* monoclinic IrSbSe4 (space group P21/c): r2SCAN+rVV10 modulus of elasticity in shear 19 GPa, Young's modulus E 51 GPa
* orthorhombic SrSnO2 (space group Pmmn): HSE06+D3 highest Γ-point phonon frequency without LO–TO splitting (HSE06) 713 cm⁻¹, absolute Raman efficiency of the dominant line above 50 cm⁻¹ at the HSE06 level 855.4 10⁻⁹ per cm and steradian, area of the dominant Raman line normalised to that of the whole spectrum, from the HSE06 hybrid functional 35 %, sum of HSE06 scattering efficiencies of all Raman peaks above 50 cm⁻¹ excluding longitudinal optical phonons 2475.6 10⁻⁹ per cm and steradian, ω of the strongest Raman mode in HSE06 67 cm⁻¹
* Ti3Cu4Ga4 (space group Immm): r²SCAN maximum local moment m_max 0.51 Bohr magnetons, saturation magnetic polarisation J_s 0.00 T, abs((N_↑ − N_↓)/(N_↑ + N_↓)) at E_F 0.00 %, E(lowest non-FM order) − E(FM) -10 meV per magnetic atom
* cubic ZrNb2W (space group Fm-3m): r²SCAN bulk modulus B 178 GPa